Calculated properties

We ran DFT (PBEsol) on the band of the antisymmetric deformation of CH3 bonded to Si (6 modes per cell) at the reacting site before the step O-SiMe3* + SiH(NMe2)3 → O-SiH(NMe2)2* + SiMe3(NMe2) (earlier: SiMe3(NMe2) binds at O-H and loses NMe2 as HNMe2) on α-cristobalite SiO2(101) with 4.9 single silanols per nm² (1.6 nm² cell) (remark: not checked against measurements; rough, from few k-points) and found that its in-plane infrared intensity I_x + I_y per cell is 6.0 km/mol.